DFT results

Formula; Space group; Method; Highest magnetic moment on any atom [Bohr magnetons]; μ_0M_s [T]
Sr2CoTaO6; Cm; r2SCAN meta-GGA; 2.81; 0.00